At the DFT-r2SCAN level, orthorhombic NbMnAs$_2$ (#62) shows a magnetic moment per atom of 0.0 Bohr magnetons per atom. According to r2SCAN+rVV10, triclinic Hg$_2$TaV$_2$S$_6$ (#2) has a Drude plasma frequency of 2.14 eV, a Fermi velocity v$_F$ (rms) of 3.44 ×10⁵ m/s, a ρ$_{0λ}$ product of 56.2 ×10⁻¹⁶ Ω m², a ħω_p,min of 0.71 eV, a Drude plasma energy (maximum over directions) of 3.50 eV and a resistivity × MFP along the best axis of 27.1 ×10⁻¹⁶ Ω m².